Calculated properties

Na3 Sc3 Te8 Ti1 (space group R-3m) | r2SCAN+rVV10 | energy above hull: 34 meV/atom | cohesive energy: 3.99 eV/atom | density: 4.78 g/cm³ | formation energy with spin-orbit coupling: -1.252 eV/atom
At1 Ba1 Bi1 Sr1 (space group R3m) | r2SCAN shifted to the HSE06 gap + spin-orbit coupling | computed onset above band gap: 0.20 eV | onset of direct absorption at 10 per μm: 1.71 eV | direct absorption at 589 nm: 17 per μm | efficiency of an ideal solar cell 0.5 μm thick by direct absorption: 26.3 %
Cu1 Ga4 Ir1 Y2 (space group Amm2) | r²SCAN | electrons per atom (filled shells, Ga 4s): 1.1 | band centre from the Fermi level (filled shells, Ga 4s): -6.74 eV | electrons per atom (filled shells, Ga 4p): 2.3 | band centre from the Fermi level (filled shells, Ga 4p): -3.05 eV
Ba1 Cu1 O5 Ru1 (space group C2/c) | r2SCAN+U | mean Bader basin volume (Ba): 22.0 Å³ | mean Bader basin volume (Cu): 11.6 Å³ | mean Bader basin volume (Ru): 9.4 Å³ | mean Bader basin volume (O): 12.9 Å³
Al1 Cu2 In1 Se4 (space group I-42m) | r²SCAN | elastic constant (C11): 89.4 GPa | elastic constant (C12): 58.1 GPa | elastic constant (C13): 54.9 GPa | elastic constant (C33): 87.8 GPa | elastic constant (C44): 36.8 GPa | elastic constant (C66): 39.5 GPa
Au9 Ba1 In2 (space group R-3m) | r²SCAN | volume: 21.2 Å³ per atom
Al1 Ge7 Zr4 (space group I-4m2) | r²SCAN | interband ε2 (3 eV): 22 | interband ε2 (5 eV): 13
Fe3 Zn1 (space group Cmmm) | r²SCAN | field gradient Vzz (Zn): 2.94 ×10²¹ V/m² | field gradient's asymmetry (Zn): 0.93 | quadrupole coupling size (Zn): 8.67 MHz | highest NQR line (Zn): 2.32 MHz
Cu₃(PO₄)₂·H₂O (space group C2/c) | r2SCAN+U | net magnetic moment: 0.00 μB per atom
Ca1 Pd2 Sb2 (space group P4/nmm) | r²SCAN | interband ε2 (3 eV): 9.1 | interband ε2 (5 eV): 7.4
Rb3 Sb2 Tl1 (space group Ibam) | r2SCAN+rVV10 | mean Bader charge (Rb): 0.73 e | mean Bader charge (Tl): 0.05 e | mean Bader charge (Sb): -1.12 e
F6 Pb1 Sn1 Tl2 (space group P1) | r²SCAN | formation energy: -2.24 eV per atom